bare C54-TiSi2(001), surface Ti atom (bonded to 8 Si, and to Cl and Mo of the adsorbate; level with the adsorbate-free surface's top heavy atom; one of 2 alike) beside intact adsorbed MoCl5, coverage 0.64 per nm² by r²SCAN ΔSCF on r²SCAN+rVV10 geometries (remark: its lab check passed, but had no case like this; the thin slab distorts; the surface is metastable, as it has a lower form; at best metastable, as a reacted form is lower) → core-level Ti 2p3/2 binding-energy shift (relative to the substrate's own line) 0.68 eV, initial-state part of the Ti 2p3/2 shift (relative to the substrate's own line) 0.93 eV, final-state (screening) part of the Ti 2p3/2 shift (relative to the substrate's own line) -0.25 eV
bare (101) surface of anatase TiO₂, surface Ti atom (bonded to 5 O, and to Cl of the adsorbate; 0.7 Å below the adsorbate-free surface's top heavy atom) beside intact adsorbed AlMe2Cl, coverage 0.86 per nm² by PBEsol ΔSCF on r²SCAN+rVV10 geometries (remark: its lab check passed, but had no case like this; less sure, as electrons probably drifted into a level that the hole pulls down; less sure for a transition metal in a compound) → core-level Ti 2p3/2 binding-energy shift (relative to the substrate's own line) -0.02 eV